Simulation summary

compound, symmetry, case, theory, remark, result
monoclinic HfO2, P21/c, "Fe on Hf's site, charge -2, spin 2, about C1 symmetry, nucleus: Fe with 6 O at 2.09 to 2.32 Å, part of the defect and with the most spin", hybrid DFT (HSE06), "transition-metal guests' couplings missed their lab check; the orbital term is left out, and may be large", ⁵⁷Fe hyperfine principal value of smallest magnitude -10.7 MHz; principal component of the ⁵⁷Fe hyperfine tensor (second largest in magnitude) -26.7 MHz; largest-magnitude principal value of the ⁵⁷Fe hyperfine tensor -29.4 MHz; ⁵⁷Fe Fermi contact hyperfine term due to core spin polarization -31.7 MHz
HS⁻(aq), -, "singlet; ligand, in any protonation state: sulfide", ωB97M-V/SMD//B3LYP-D4 with no outer waters, -, most negative IAO atomic charge among the donor atoms -1.05 e; q_IAO(most positive H) 0.054 e
bilayer of α-In2Se3 (fourfold side down) on α-In2Se3 (fourfold side up) midway between AcBbA BcCaB and AcBbA CaAbC stacking, -, "bottom-up stacking notation, uppercase anions, clamped-ion calculation with symmetric dual-gate doping and 300 K carriers", rev-vdW-DF2, not checked against measurements, electronic free energy relative to AcBbA BcCaB stacking with 3×10¹³ holes per cm² 20.08 meV per unit cell; electronic free energy relative to AcBbA BcCaB stacking with 1×10¹³ holes per cm² 20.43 meV per unit cell; electronic free energy relative to AcBbA BcCaB stacking with 0.3×10¹³ holes per cm² 20.47 meV per unit cell; electronic free energy relative to AcBbA BcCaB stacking with no carriers 20.47 meV per unit cell; electronic free energy relative to AcBbA BcCaB stacking with 0.3×10¹³ electrons per cm² 20.49 meV per unit cell; electronic free energy relative to AcBbA BcCaB stacking with 1×10¹³ electrons per cm² 20.49 meV per unit cell
oxygen vacancy near the a-HfO₂/a-InGa₃Zn₂O₈ interface, -, "0.2 Å into the amorphous HfO2 from interface 1, total charge 0, reaction: the O vacancy + H2 → 2 H on its cations", r2SCAN+rVV10, one path at one site in one model; the products have a lower arrangement; not checked against measurements, final-state energy relative to the isolated neutral site and gas-phase H₂ 0.28 eV
subsurface interstitial C under the Al-terminated RuAl(100) surface, -, "1.4 C atoms/nm², most stable site up to 2.15 Å deep", BEEF-vdW on rescaled rev-vdW-DF2 geometries, the same calculation in rev-vdW-DF2 missed its lab check on pure metals, "absorption energy (μ_C = E(CH₄) − 2 E(H₂), gas-phase references, exothermic negative) 3.21 eV; energy with respect to surface-adsorbed C 0.71 eV"
non-polar orthorhombic (Pbcn) HfO2 with uncompensated vacancies on 4.69% of the O sites, -, "Hf₃₂O₆₁ supercell, zero stress", DFT-PBEsol, not checked against measurements, ΔE relative to the polar Pca2_1 phase 99.3 meV per formula unit
c-silicon, -, "point defect Scᵢ, charge +2, spin 1/2, about C3v symmetry, nucleus: Si with 4 Si at 2.33 to 2.48 Å and 1 Sc at 2.49 Å, 2.49 Å from the atom with the most spin", hybrid DFT (HSE06), the isotropic part lacks core polarization, ²⁹Si HFC Axx (principal value of smallest magnitude) -53.5 MHz; median-magnitude eigenvalue of A(²⁹Si) -53.5 MHz; silicon-29 hyperfine interaction along the principal axis of strongest coupling -64.8 MHz
gaseous ZnCl(acac)⁺, -, "doublet, cation of: (acetylacetonato)chlorozinc", ωB97X-D3(BJ), -, stockholder (Hirshfeld) charge on Zn 0.62 e; stockholder (Hirshfeld) charge on Cl -0.24 e; Hirshfeld charge on the acac ligand 0.61 e; net Hirshfeld spin population at the Zn site 0.01; net Hirshfeld spin population at the Cl site 0.00; Hirshfeld spin population on the acetylacetonato ligand 0.99
a free-standing (111) film of 5 cation layers cut from monoclinic (P21/c) Hf0.5Zr0.5O2, -, "Hf and Zr in alternate planes, with 5 H2O taken up on each face per 49 Å² cell", r2SCAN+rVV10, not checked against measurements; some molecules are loosely bound and turn easily; sensitive to the arrangement of H, mean nearest-neighbor cation–anion distance in cation layer 1 from the face with higher E_vac 2.138 angstrom; mean nearest-neighbor cation–anion distance in cation layer 2 from the face with higher E_vac 2.131 angstrom; mean nearest-neighbor cation–anion distance in cation layer 3 from the face with higher E_vac 2.133 angstrom; mean nearest-neighbor cation–anion distance in cation layer 4 from the face with higher E_vac 2.131 angstrom; mean nearest-neighbor cation–anion distance in cation layer 5 from the face with higher E_vac 2.139 angstrom
organosilicate glass (SiCOH) with CH3/Si = 2/3 (Si₂₇C₁₈O₄₅H₅₄ model), -, "one Ar atom, at rest in the deepest energy well of a single cell, centered 2.81 Å from the closest atom of the undisturbed matrix, with a closest contact of 2.90 Å between Ar and H", r2SCAN+rVV10, the glass is a bond-switching model, "largest harmonic wavenumber of the guest species with the host immobilized 90 1/cm; guest harm. vib. freq. (2nd highest, glass fixed) 60 1/cm; 3rd highest harmonic normal-mode frequency of the gas species with the glass network fixed 50 1/cm"
interstitial O at the Σ11 (113)[1-10] symmetric tilt grain boundary in fluorite NiSi2, -, one solute atom per 0.72 nm², DFT (r2SCAN), not checked against measurements, most negative segregation energy from an interstitial site in bulk NiSi₂ (negative if segregation is favoured) -1.76 eV
IGZO, P2/m, "Hᵢ–Fᵢ complex, cation-ordered structure, total magnetic moment 1 μB for q = +1 and 0 μB for q = 0", DFT (r2SCAN), the same atoms are lower as another defect; one charge would lose its carrier to a band; such values missed their lab check, "effective mode energy in charge state +1, one-dimensional +1/0 configuration coordinate 19 meV; E(q = 0, Req of q = +1) − E(q = 0, Req of q = 0) 1.10 eV; HR factor, q = 0, starting at the q = +1 geometry 36; effective mode energy in charge state 0, one-dimensional +1/0 configuration coordinate 27 meV; PL band width W(0 K) for electron capture by the +1 state 0.50 eV"